Calculated properties

PBEsol run on NbVB2 (P21/m, monoclinic), P21/m ordering, 60% unlike pairs finished: density of states within about 0.4 eV of the Fermi level = 0.304 states/eV per atom, energy relative to the Amm2 order = 18.95 meV/atom
HSE06 run on Ni3ZnO7 (R-3, rhombohedral) finished: calculated smallest direct gap = 2.697 eV